Computed values

According to r2SCAN meta-GGA, NpNi4Cd [F-43m] has a ΔV per inserted H atom of 5.1 Å3.
At the r2SCAN meta-GGA level, Ca2Pd2In [C2/c] shows a ΔV per inserted H atom of 2.8 Å3.